First-principles data

HISS predicts that a (100) slab of tetragonal VW8 (space group I4/mmm, #139) (14.1 Å thick) (remark: doubtful: it includes the strain energy of another functional's geometry) has a surface energy σ of 4.90 J m-2.
BEEF-vdW predicts that Si replacing Ga in rhombohedral GaPt3Sc4 (space group R-3m, #166) (1/4 substitution) (remark: doubtful: it includes the strain energy of another functional's geometry) has an energy of substitution of 0.11 eV.
DFT (r2SCAN) predicts that a (10-10) slab of hexagonal PtSrZn (space group P-62m, #189) (18.8 Å thick) has a density of states within about 0.2 eV of the Fermi energy of 0.272 states/eV per atom.
BEEF-vdW predicts that the (010) surface of MgHf5N6 (space group C2/m) (14.2 Å film) has a density of states within about 0.2 eV of the Fermi energy of 0.365 states/eV per atom.
GAM gives neutral antisite Ni on the Sn sublattice (site 3 of 3) in tetragonal Ni3PdSn4Sr2 (space group P-4m2, #115) (30 atoms per supercell) a density of states within about 0.4 eV of the Fermi energy of 0.639 states/eV per atom.
hybrid DFT (HSE06) predicts that a (010) slab of orthorhombic Cu2SiTe3 (space group Fdd2, #43) (12.5 Å thick) has an ionization potential of 5.45 eV.
HSEsol gives trigonal CuHfInNi (space group P-3m1, #164) a density of states within about 0.4 eV of the Fermi energy of 0.396 states/eV per atom.
DFT (LDA) gives Zn replacing Mg in cubic LaMg4Sr (space group F-43m, #216) (1/16 substitution) a density of states within about 0.4 eV of the Fermi energy of 0.859 states/eV per atom.
DFT (PBEsol) gives a (001) slab of tetragonal Al2Ti (space group I41/amd, #141) (12.1 Å thick) a work function φ of 4.33 eV.
DFT (PBEsol) predicts that a (10-11) slab of trigonal BaGa2Ge2 (space group P-3m1, #164) (6.7 Å thick) has a surface energy σ of 0.44 J m-2.
r²SCAN+D3(BJ) predicts that a sheet of 1T-HfSe2 (space group P-3m1) (1 layer) has an ionization potential of 5.90 eV.
evGW0@r²SCAN gives Sc substituting for In in InAl3N4 (space group Cmmm) (1 in 4) a calculated widest DOS gap near the Fermi level EF of 4.530 eV and a calculated energy gap between occupied and unoccupied states of 4.530 eV.
hybrid DFT (HSE06) predicts that neutral antisite Ga on the Pd sublattice in tetragonal AlGa4Pd (space group I4/mcm, #140) (24 atoms per supercell) (remark: doubtful) has a density of states within about 0.4 eV of the Fermi energy of 0.245 states/eV per atom.
hybrid DFT (HSE06) gives the (001) surface of MgLa3Al (space group Cmcm) (5.4 Å film) (remark: doubtful: it includes the strain energy of another functional's geometry) a surface energy σ of 0.80 J m-2.
r²SCAN+SOC gives the (001) surface of InAl8 (space group I4/mmm) (4.0 Å film) a work function φ of 4.47 eV.
PBEsol+SOC predicts that tetragonal AgDyTe2 (space group P-421m, #113) has a density of states within about 0.2 eV of the Fermi energy of 2.055 states/eV per atom, a largest single-site spin moment (m_max) of 4.556 μB and a max. abs. orbital moment on a single atom of 3.220 μB.